| formula | symmetry | system | method | remark | result | observed |
|---|---|---|---|---|---|---|
| Ta2RuAu | Fm-3m | - | r2SCAN | the magnetic order is undecided | total magnetic moment per atom 0.0 Bohr magnetons per atom | - |
| Li2Mn2GaTe5 | C2, #5 | - | r2SCAN | - | crystallographic density Dx 4.52 g/cm^3; energy relative to competing phases 69 meV per atom; E_coh per atom 3.03 eV/atom; total density of states (TDOS) at EF 0.35 per eV per atom | - |
| CaMgTe2 | I-42d, #122 | - | HSE06 | - | calculated energy gap 3.5 eV | - |
| Lu2MgTaO5N | P21 | - | r2SCANh | - | calculated energy gap 5.0 eV | - |
| SrBiCoSbO6 | Pc | - | r2SCAN+U | - | V/N 13 Å^3/atom | - |
| stibnite Sb2S3 | Pnma | - | G0W0 with spin-orbit coupling | - | calculated energy gap 1.9 eV | band gap = 1.7 eV (orthorhombic, 300 K) |
| Ti2Zn3Sn | P63/mmc, #194 | - | r2SCAN | - | crystallographic density Dx 6.98 g/cm^3; energy relative to competing phases 99 meV per atom; E_coh per atom 3.04 eV/atom; total density of states (TDOS) at EF 0.57 per eV per atom | - |
| La2MnGa10 | I4/mmm, #139 | - | r2SCAN | the magnetic order is undecided | highest magnetic moment on any atom 3.09 μ_B; magnetisation μ0M 0.13 T; abs((N_↑ − N_↓)/(N_↑ + N_↓)) at EF 36 %; energy gain of the FM state over the most stable alternative spin configuration 3.9 meV per magnetic atom | - |
| BiWO4 | C2/m, #12 | - | r2SCAN+U | - | V/N 13 Å^3/atom | - |
| Co3Pd4 | I4/mmm | - | r2SCAN | - | ΔEf 0.0 eV/atom | - |
| Cu2MgO4 | Imma, #74 | - | r2SCAN+U | - | shear modulus μ 82 GPa; Young modulus 207 GPa | - |
| MgB4 | Pnma, #62 | - | HSE06 | - | calculated energy gap 0.7 eV | - |
| Mg3VNiCu | F-43m, #216 | (1 1 1) face | r2SCAN | - | surface energy per unit area 1.2 J m-2 | - |
| CuCoVO4 | R3, #146 | - | r2SCAN+U+rVV10 | - | bulk elastic modulus 89 GPa | - |
| CuGa3O5 | P21/m, #11 | - | r2SCAN | - | ΔEf -1.8 eV/atom | - |
| Cu3B7O13 | F-43c | - | r2SCAN+U | - | shear modulus μ 91 GPa; Young modulus 230 GPa | - |